Computed values

## CuBe<sub>3</sub>S<sub>4</sub> (#121)
r²SCAN results
net moment: 0.00 μB per atom

## La<sub>12</sub>Ni<sub>6</sub>Hg (#204)
r2SCAN+rVV10 results
net moment: 0.00 μB per atom

## ordered In<sub>0.2</sub>Al<sub>0.8</sub>Sb (#44)
HSEsol results
net moment: 0.00 μB per atom

## Cs<sub>2</sub>Te<sub>3</sub> (#36)
r²SCAN results
net moment: 0.00 μB per atom

## BiFe<sub>7</sub>(PO<sub>4</sub>)<sub>8</sub> (#1)
r2SCAN+U results
remark: the magnetic order is undecided
net moment: 0.10 μB per atom

## Ga<sub>5</sub>GeSb<sub>3</sub>Te (#1)
r2SCAN+rVV10 results
net moment: 0.00 μB per atom

## Ca6Cu2Sn7 (C2/m)
r²SCAN results
net moment: 0.00 μB per atom

## ErMnSi (Pnma)
r²SCAN results
remark: 4f moments left out
net moment: 0.00 μB per atom

## LuFeCo<sub>2</sub> (#166)
r²SCAN results
net moment: 1.24 μB per atom

## Sc<sub>2</sub>CuSb<sub>4</sub> (#115)
r2SCAN+rVV10 results
net moment: 0.00 μB per atom

## YTe<sub>2</sub> (#12)
r²SCAN results
net moment: 0.00 μB per atom

## Mg8Al8O7N8Se (P1)
HSE06 results
net moment: 0.00 μB per atom